Calculated properties

compound	space group	system	theory	electron effective mass m* [m_e]	measured
tetragonal AlGa$_{2}$As$_{3}$	I$\bar{4}$m2	-	PBEsol	0.05	-
GaAlPSb	Pmm2	-	PBE+D3(BJ)	0.15	-
MgTe	F-43m	-	PBE	0.17	-
B3 BeSe	-	-	PW91	0.35	-
NaN3	R-3m	at 5 GPa	PBEsol+D3(BJ)	1.35	-
antifluorite Li$_{2}$Te	Fm$\bar{3}$m	-1.2% uniaxial strain along [111]	PBEsol	0.34	-
rhombohedral Zn$_{2}$STe	R3m	-1% uniaxial strain along [0001]	PBEsol	0.11	-
zinc-blende GaAs	F$\bar{4}$3m	-	PBE	0.02	electron mass 0.0665 m_e (zincblende)